Computed values

Compound  Space group  System  experimental value  Theory  Remark  Result
rhombohedral AlCdInO₄  R3m, rhombohedral  -  -  r2SCAN+D3(BJ)-ATM  -  hole effective mass (harmonic mean over directions) 2.728 m_e
rhombohedral ordered ScIn₀.₅Al₀.₅O₃  R3, rhombohedral  -  -  DFT-LDA  doubtful  hole effective mass (harmonic mean over directions) 1.734 m_e
monoclinic AgBi₂BrS₃  P2₁/m, monoclinic  uniaxial strain ε = +2.4% along [100]  -  MS2  doubtful  hole effective mass (harmonic mean over directions) 0.574 m_e
tetragonal LaLiS₈W₂  I4̄, tetragonal  -  -  RPBE  -  hole effective mass (harmonic mean over directions) 1.313 m_e
rhombohedral AlInMgO₄  R3m, rhombohedral  uniaxial strain ε = -1% along [11̄00]  -  r2SCAN meta-GGA  doubtful  hole effective mass (harmonic mean over directions) 2.615 m_e
YScBN3  Imm2  -  -  r2SCAN meta-GGA  -  hole effective mass (harmonic mean over directions) 1.198 m_e
rutile-type nickelous fluoride  -  (001) biaxial strain, ε = +1.6%  unstrained NiF2 (tetragonal, P42/mnm): ordered moment 2 μB (for Ni, 23 K)  GGA-PBEsol  -  hole effective mass (harmonic mean over directions) 6.029 m_e; maximum atom-resolved spin moment 1.565 μB; strain-induced change in total energy 2.910 meV atom⁻¹; mean in-plane normal stress in the tension-positive convention 2.628 GPa
tetragonal ordered Zn₂Ge₀.₅Si₀.₅O₄  I4̄, tetragonal  uniaxial strain ε = +1.5% along [100]  -  GGA-PBE  doubtful  hole effective mass (harmonic mean over directions) 3.104 m_e